Simulation summary

[r2SCAN] GaP, Co in an interstitial position, in the lowest form on its migration path (remark: a rival form or path lies close; not checked against measurements): isotropic principal value of the elastic dipole (positive if it expands the crystal) (charge +1, Fermi level at the valence band top) = 3.4 eV
[HSE06] ZnSe, Pb atom occupying a Zn lattice site, in its lowest form at each charge (remark: not checked against measurements): isotropic principal value of the elastic dipole (positive if it expands the crystal) (charge +2, Fermi level at the valence band top) = 9.6 eV
[HSE06] InP, Mn atom occupying an In lattice site, in its lowest form at each charge: isotropic principal value of the elastic dipole (positive if it expands the crystal) (charge -1, Fermi level at the valence band top) = -2.5 eV
[r2SCAN] AlAs, Ge in an interstitial position, in the lowest form on its migration path (remark: not checked against measurements): isotropic principal value of the elastic dipole (positive if it expands the crystal) (charge +2, Fermi level at the valence band top) = 7.5 eV
[HSE06] cubic CaF2, Au in an interstitial position, in the lowest form on its migration path (remark: not checked against measurements): isotropic principal value of the elastic dipole (positive if it expands the crystal) (charge +1, Fermi level at the valence band top) = 11.2 eV
[r2SCAN] rock-salt TaC in Fm-3m, Au on Ta's site (remark: not checked against measurements): isotropic principal value of the elastic dipole (positive if it expands the crystal) = 9.2 eV
[HSE06] Ge, substitutional Se, in its lowest form at each charge: isotropic principal value of the elastic dipole (positive if it expands the crystal) (charge +1, Fermi level at the valence band top) = 4.9 eV
[r2SCAN] CdTe, Cl atom occupying a Te lattice site, in its lowest form at each charge (remark: not checked against measurements): isotropic principal value of the elastic dipole (positive if it expands the crystal) (charge +1, Fermi level at the valence band top) = -0.5 eV
[r2SCAN] zinc-blende ZnS, Ru in an interstitial position, in the lowest form on its migration path (remark: not checked against measurements): isotropic principal value of the elastic dipole (positive if it expands the crystal) (charge 0) = 6.4 eV